Simulation summary

Within DFT-r2SCAN, BaAu3Ga in I4mm, tetragonal is found to have a DOS at the Fermi level of 0.41 per eV per atom.
Cu5Zn4Ga in P4/mmm, tetragonal was studied in DFT-r2SCAN, where its Cu 3d partial density of states at the Fermi level per eV per Cu atom equals 0.065, its Zn 3d partial density of states at the Fermi level per eV per Zn atom equals 0.006, its Ga 4s partial density of states at the Fermi level per eV per Ga atom equals 0.13 and its Ga 4p partial density of states at the Fermi level per eV per Ga atom equals 0.23.
HfCo4Ag in F-43m, cubic was studied in DFT-r2SCAN, where its mean Bader effective charge Q_B of Hf equals 1.63 e, its mean Bader effective charge Q_B of Co equals -0.31 e and its mean Bader effective charge Q_B of Ag equals -0.39 e.
Within r2SCAN+rVV10 shifted to the HSE06 gap, K3TlPa2Se6 in C2/m, monoclinic is found to have a static refractive index n(0) of 2.26, a high-frequency dielectric constant of 5.09, a RI at 589 nm of 2.41, a birefringence in the long-wavelength limit of 0.215, a Δn at 589 nm of 0.320 and an optical absorption edge at 1 μm⁻¹ (direct transitions only) of 2.22 eV.
Within r2SCAN+rVV10, C10H22O2Sn in P-1, triclinic is found to have an electron m* at 17° relative to [10−1] of 1.8 m_0, an electron m* at 16° relative to [101] of 3.2 m_0 and an electron effective mass at 2° from the normal to the ac plane of 34 m_0.
MgSnSb in Cm, monoclinic was studied in r2SCAN+rVV10, where its compression modulus equals 37 GPa.
Li9Mg3(PO4)4F3 in P63 was studied in DFT-r2SCAN, where its m_h* along c equals 3.3 m_0.
Cs2SiTe2S in C2/m, monoclinic was studied in r2SCAN+rVV10, where its occupied Te 5p band centre relative to the VBM equals -1.00 eV, its 3p orbital population per S atom (occupied states) equals 4.7 and its occupied S 3p band centre relative to the VBM equals -3.28 eV.